First-principles data

| crystal | space group | functional | reflectivity at 450 nm [%] | reflectivity at 550 nm [%] | reflectivity at 633 nm [%] | reflectivity at 650 nm [%] |
|---|---|---|---|---|---|---|
| Pt3Zn | I4/mmm | r2SCAN meta-GGA | 63 | 70 | 69 | 68 |
| Hg2Tl7 | P-3m1 | r2SCAN meta-GGA | 68 | 79 | 79 | 79 |